rhombohedral CoFe3Li4Se8 (R-3m); DFT-PBEsol; density ρ: 5.608 g/cm^3; mean NN distance: 2.469 Å; unit cell dimension a: 7.093 Å; c: 18.06 Å; average Se-site bond length (6 nearest neighbors): 2.550 Å